Calculations on NaAu₂CdGe₂ (100) [Imm2] (6.4 Å film) with PBE yield a work function of 3.93 eV.